Calculated properties

LDA predicts that RbIF6 [R-3m] has a theoretical energy band gap of 3.7 eV.

rev-vdW-DF2 gives cinnabar-type HgSe (pressure: 0.5 GPa) an electron band mass of 1.34 mₑ. When HgSe (zinc blende, F-43m) at ambient pressure is measured, the electron mass is 0.03 m_e.

WC predicts that PtCuF4 [C2/m] (constrained to the PtAgF4 lattice) (remark: doubtful: the smearing may have much effect on the result) has a magnetic moment of 0.0 μB/atom.

PET-OMat-S (machine-learned potential) gives Y4InGaN2 [P-6m2] a C44 of 49.08 GPa, a Poisson's ratio (Hill) of 0.234, a polycrystalline longitudinal elastic wave velocity v_l of 5.176 km s⁻¹, a S-wave velocity of the polycrystalline material of 3.050 km s⁻¹ and a Debye temperature (elastic) of 367.3 K.